Calculated properties

1. In3Se4 (R-3m): PBEsol bulk modulus B 33 GPa
2. Hf4BN3 (Cmcm): r2SCAN bulk modulus B 258 GPa
3. Bi2In4S9 (P21/m): r2SCAN+rVV10 bulk modulus B 38 GPa
4. Ag8Mg3Ga4IrF28 (Pm): r2SCAN bulk modulus B 54 GPa
5. Sr(N3)Cl (P21/m): r2SCAN bulk modulus B 46 GPa
6. Lu4Ni2PbGe4 (C2/m): r2SCAN bulk modulus B 95 GPa
7. Cu2MgGeSe4 (I-42m): r2SCAN+rVV10 bulk modulus B 66 GPa
8. LaCuS2 (P21/c): r2SCAN bulk modulus B 71 GPa